Calculated properties

We ran DFT-r2SCAN on Hf2MoAl3 [R-3m] and found that its G is 100 GPa and its E is 245 GPa.

We ran DFT-HSE06 on Ca3SbBO3 [P63/mmc] and found that its calculated smallest direct gap is 3.22 eV and its calculated fundamental gap including spin–orbit effects is 2.72 eV.

When SrGaSbO5 [P-1] (temperature: 300) is calculated with DFT-HSE06, the lattice thermal conductivity along the most conductive direction at room temperature from the Boltzmann transport equation with HSE06 is 8.34 W/(m·K), the mean phonon thermal conductivity κph at room temperature for isotopically pure material (Boltzmann transport, HSE06) is 6.00 W/(m·K), the HSE06-BTE ratio of four-phonon to total scattering for heat-conducting modes at room temperature is 8.1 %, the cutoff MFP giving half of the total lattice thermal conductivity at room temperature by the BTE with the HSE06 hybrid functional is 32.5 nm, the κph(300 K) along a from HSE06 Boltzmann transport calculations is 5.89 W/(m·K) and the κph,b (300 K, HSE06 BTE) is 4.87 W/(m·K).

We ran DFT-HSE06 on yttrium indium oxide [Pnma] and found that its net magnetic moment μ is 0.00 μB/atom.